Computed values

Formula, Symmetry, Functional, Magnetic moment per atom [μ_B/atom]
Br6Cu2Zr, #5, r²SCAN+rVV10, 0.00